First-principles data

GaAl2P2As in P3m1, +2% biaxial strain in the (0001) plane by PBEsol -> conduction-band effective mass 0.13 m0
rock-salt CsBr in Fm-3m by r2SCAN -> conduction-band effective mass 0.37 m0
B6P in R-3m by vdW-DF-C09 -> conduction-band effective mass 0.38 m0
rock-salt CsH in Fm-3m by PBEsol -> conduction-band effective mass 0.43 m0